DFT results

Compound, Space group, Case, Theory, Remark, Result
ordered HgTeSe1.5S0.5, "Cm, monoclinic", -, r2SCAN+D3(BJ), -, volume 26.9 Å³ per atom
Nb2AlN, "R-3m, rhombohedral", -, DFT (LDA), -, density of states within about 0.2 eV of the Fermi level 0.721 states/eV per atom; mean Fermi velocity 2.577 10⁵ m/s
Sc6CoNi3Zn2, "I4mm, tetragonal", +1.6% (001) biaxial strain, DFT (r2SCAN), without LO-TO splitting, top optical phonon 276 cm⁻¹
Cu3Sn, "P63/mmc, hexagonal", -, HISS, without LO-TO splitting, top optical phonon 209 cm⁻¹
TiAs, "P-6m2, hexagonal", -, WC, -, net moment 0.37 μB per atom
half-Heusler TiPtGe, F-43m, -0.8% biaxial strain in the (001) plane, DFT-PBEsol, -, calculated smallest direct gap 1.794 eV
Mg3Hf5ZrN3, "Cm, monoclinic", -, DFT (r2SCAN), -, volume 17.3 Å³ per atom
Zr2MnFeRu4, "I4/mmm, tetragonal", -, DFT-PBEsol, without LO-TO splitting, top optical phonon 274 cm⁻¹